slab model of the orthorhombic Pca21 HfO₂ (010) surface (free-standing, 6 cation layers), polar axis along c, 2 O per surface replaced by 2 F each, per 26 Å² cell by PBEsol on r2SCAN+rVV10 geometries (remark: not checked against measurements; it may have no barrier to the lower form; only metastable) → surface energy (mean of both faces, relative to the crystal and free HF and H2O at 0 K) -0.96 J/m², energy relative to the bulk monoclinic (P21/c) phase and free HF and H2O at 0 K -202.4 meV per cation, magnitude of the difference between its faces' vacuum levels 0.00 eV